Computed values

Q: What does r2SCAN+rVV10 give for a rearranged form of amorphous HfO2 with F, after adsorbing 5.0 HF per nm² (1.20 nm² cell) (remark: a rebuilt layer, which a real surface needn't reach; from a provisional projection; one patch of a glass that a learned potential made)?
A: The mean ICOHP of the unbroken Hf–F and Hf–O backbonds after surface modification (surface Hf bound to 1 of the added F atoms) is -4.27 eV.